Formula  Symmetry  System  Theory  Result  experimental value
TiMoAlC  P-3m1  +2% biaxial strain in the (0001) plane  PBE+rVV10L  mean density of states in a window of roughly ±0.2 eV centred on EF 0.297 states/eV per atom  -
Al1 Ga3 N4  P3m1, No. 156  +3% (0001) biaxial strain, out-of-plane dimension fixed  GGA-PBEsol  computed energy band gap 1.89 eV  Al0.25Ga0.75N (alloy): optical gap = 4.2 eV (film, nanostructure, 10 K, approximate absorption edge, waveguide layer in GaN quantum dot heterostructure, photoluminescence excitation)
WMoS2Se2  -  sheet, +3.2% uniaxial strain along a shortest lattice vector  HSE  computed direct band gap 1.881 eV  -
BaAlSiH  P3m1  -0.8% biaxial strain in the (0001) plane  PET-MAD-S 1.6 (machine-learned potential)  minimum optical phonon frequency ω_min at the Γ point (imaginary modes negative) 140.2 cm^-1  -
Al1 In1 N2  P-6m2, No. 187  -  PET-OMAD-S (machine-learned potential)  mean atomic volume 12.6 A^3/atom  -
S6 Sn2 Zr1  C2/m, No. 12  -0.75% isotropic strain within the (001) plane  DFT-LDA  conduction-band effective mass 0.68 m0  -
half-Heusler HfNiSi  -  P = 16 GPa  GGA-PBE  minimum optical phonon frequency ω_min at the Γ point (imaginary modes negative) 271.0 cm^-1; Δn (ne − no) 0.000  -
Cd1 Hg2 Te4 Zn1  P-42m, No. 111  +3% strain along [001], no Poisson relaxation  GGA-PBEsol  mean NN distance 2.742 Å; shortest Cd nearest-neighbour distance 2.835 Å; longest center-to-vertex distance in the Cd coordination polyhedron 2.835 Å  -
YLuAl2O6  I-42m  on the lattice of LaLuAl2O6  r²SCAN  conduction-band effective mass 0.71 m0  -
Ge1 O4 Si1  Cmmm, No. 65  +1.6% isotropic strain within the (001) plane  rigid-ion Morse (force field)  minimum optical phonon frequency ω_min at the Γ point (imaginary modes negative) 209.0 cm^-1  -
Al12 Cu1 Ru1  Amm2, No. 38  -  GGA-PBE  mean atomic volume 16.0 A^3/atom  -
NaAuRe2O8  I-4  at 4.5 GPa  r²SCAN  conduction-band effective mass 0.87 m0  -